interstitial H near the SiO2/Si(001) interface, d = 0.6 Å from interface 1 into a-SiO2, bonding: 2 Si (q = +1), 1 Si (q = -1)
functional: r2SCAN meta-GGA
remark: one site in one model; its rebonding leaves an atom further out short of a bond; its depth differs with its charge; the same calculation in HSE06 missed its lab check
effective Hubbard correlation energy U of the defect at charge 0: 0.01 eV

interstitial oxygen near the interface between amorphous Al2O3 and the underlying amorphous SiO2, 5.5 Å from interface 2 in a-Al2O3, bonded to 1 O for q = +2 and to 2 Al for q = -2
functional: TASK
remark: one site in one model; includes a wider rearrangement of the stack; the defect moves or rebonds away from this site; not converged with the cell's size; its depth differs with its charge; the same calculation in HSE06 missed its lab check
effective Hubbard correlation energy U of the defect at charge 0: 1.10 eV
effective Hubbard correlation energy U of the defect at charge -1: -0.74 eV

As on Si's site near the interface of SiO2 on the polar faces of 4H-SiC, 2.5 Å into the amorphous SiO2 from interface 2, the C face, (000-1), of 4H-SiC against SiO2, at a site bonded to 1 C + 3 O
functional: HSE06 hybrid DFT
remark: one site in one model; its depth differs with its charge; this method missed its lab check
effective Hubbard correlation energy U of the defect at charge 0: 0.47 eV

gallium vacancy near the interface of HfO2 with the (0001) surface of GaN, 4.2 Å inside GaN from its N-polar (000-1) interface with HfO2 (interface 2), bonded to 4 N
functional: HSE06 hybrid DFT
remark: one site in one model; the defect moves or rebonds away from this site; this method missed its lab check
effective Hubbard correlation energy U of the defect at charge +1: -0.49 eV
effective Hubbard correlation energy U of the defect at charge 0: 0.32 eV